## W4Rh5Zn in P4/mmm, (110) surface, 5.8 Å film
HISS results
calculated band gap: 0.00 eV

## PtTi3 in Pm-3n, vanadium substitutional on Ti, 1 of 24 replaced
r2SCAN meta-GGA results
lattice constant a: 5.012 Å
mean distance from the doped site to its 14 nearest neighbours: 2.893 Å
change in volume per atom: -0.622 %

## Pd3SbO8 in R-3m, neutral H interstitial, 24-atom cell, from the pure elements
r2SCAN meta-GGA results
defect formation energy: -1.03 eV

## hexagonal SnTi3, (10-11) surface plane, 10.3 Å thick film
BLYP results
density of states within about 0.2 eV of the Fermi level: 1.411 states/eV per atom

## HSbS2 in P-1, neutral vacancy on the S sublattice (next to 1 H), 32-atom cell, chemical potentials of the pure elements
PET-OMat-S+D3(BJ) (machine-learned potential) results
defect formation energy: 1.45 eV

## Pd6VSb in P4/mmm
r2SCAN+D3(BJ)-ATM results
density of states within about 0.4 eV of the Fermi level: 0.669 states/eV per atom
spin polarisation near the Fermi level: 44.06 %
largest spin moment on one atom: 1.904 μB

## Ba4TeI4 in C2/m
DFT (PBEsol) results
lattice constant a: 15.74 Å
lattice constant b: 4.864 Å
lattice constant c: 11.92 Å
density: 4.969 g/cm³
mean distance to the nearest neighbour: 3.385 Å
β of the conventional cell: 119.8 °

## ZrGeO4 in I41/a
HSE06 hybrid DFT results
calculated widest gap near the Fermi level: 5.777 eV
calculated gap between filled and empty levels: 5.777 eV

## ordered Zr0.25Ti0.75Fe in P4/mmm, neutral vacancy on the Fe sublattice, 32-atom cell, chemical potentials of the pure elements
r2SCAN+rVV10 results
defect formation energy: 1.23 eV

## Mo2Nb2Zr in Cmcm
HSE06 hybrid DFT results
calculated band gap: 0.00 eV

## Sn7Ru5 in I4mm, In substitutional on Sn (site 3 of 3), 1 of 21 replaced
r2SCAN meta-GGA results
density of states within about 0.4 eV of the Fermi level: 0.656 states/eV per atom

## ZnMoNb2 in P4/mmm, Ti substitutional on Nb, 1 of 16 replaced
r2SCAN meta-GGA results
lattice constant a: 3.276 Å
lattice constant c: 6.089 Å
mean distance from the doped site to its 14 nearest neighbours: 2.942 Å
change in volume per atom: -0.346 %

## Ga3PdSc4 in Pmm2, neutral vacancy on the Sc sublattice (next to 3 Ga and 4 Pd), simulation box of 32 atoms
HSE06 hybrid DFT results
density of states within about 0.4 eV of the Fermi level: 0.540 states/eV per atom

## Pd7Cu4In in P-1
r2SCAN meta-GGA results
remark: doubtful: the average over energy may be far from the value at the Fermi level itself, and can even change the other way
density of states within about 0.4 eV of the Fermi level: 0.521 states/eV per atom

## TiNbSi2As2 in P4mm, neutral Nb-on-Ti antisite, 24-atom cell, from the pure elements
r2SCAN meta-GGA results
defect formation energy: 0.04 eV

## Ni2PdMn in P4/mmm, neutral vacancy on the Mn sublattice, 32-atom cell, chemical potentials of the pure elements
r2SCAN meta-GGA results
defect formation energy: 2.68 eV

## IrCo2Pt in P4/nmm, (100) surface, 7.4 Å film
MS-PBEl results
net moment: 1.14 μB per atom

## Bi2Sc2La2P in I4/mmm, (100) surface plane, 12.1 Å thick film
optPBE-vdW results
work function: 3.40 eV

## NbTiC in R3m
mBEEF results
density of states within about 0.4 eV of the Fermi level: 0.678 states/eV per atom

## Au4Mg4Ba3 in Immm, neutral interstitial B atom, 33-atom cell, chemical potentials of the pure elements
r2SCAN+SOC results
remark: doubtful: it includes the strain energy of another functional's geometry
defect formation energy: 1.73 eV

## In2Ga2Al3N7 in Cm
r2SCAN meta-GGA results
mean electron mass: 0.21 electron masses

## Al2Zn2Ca, (100) thin film, approximately 8 Å thick, with Ge on the outermost Al sites
r2SCAN meta-GGA results
remark: doubtful
density of states within about 0.2 eV of the Fermi level: 0.304 states/eV per atom

## Zn2AgAu2Sr in P-3m1, (10-10) surface plane, 7.7 Å thick film
r2SCAN meta-GGA results
mean distance to the nearest neighbour: 2.673 Å
distance between the film's outermost nuclei: 6.273 Å
shortest distance between two atoms: 2.532 Å

## SnNbK2O6 in Fm-3m, Pb substitutional on Sn, 1 of 4 replaced
r2SCAN+SOC results
remark: doubtful: it includes the strain energy of another functional's geometry
substitution energy: 3.28 eV